First-principles data

| compound | space group | system | method | result |
|---|---|---|---|---|
| TaSiC₂ | Pm, #6 | -2.25% [001] uniaxial strain | CHGNet 0.3.0 (machine-learned potential) | mean atomic volume 12.1 Å3/atom |
| HfZr₂TiO₈ | I-4, #82 | - | MACE-MPA-0 (machine-learned potential) | formation energy -3.47 eV atom⁻¹ |
| SnHfO₃ | R-3, #148 | (0001) plane strained biaxially by -3% | r²SCAN+rVV10 | reciprocal of the direction-averaged inverse hole effective mass 0.480 m0; elastic strain energy 22.25 meV atom⁻¹; average of the two in-plane principal stresses (tension taken as positive) -7.080 GPa |
| NbIrCo₂ | P4/mmm, #123 | - | MACE-MPA-0 (machine-learned potential) | single-crystal elastic constant C44 160.7 GPa; Poisson's ratio (Hill) 0.305; longitudinal sound velocity v_l (polycrystalline) 5.946 km s⁻¹; S-wave velocity of the polycrystalline material 3.151 km s⁻¹; elastic Debye temperature θ_D 443.4 K |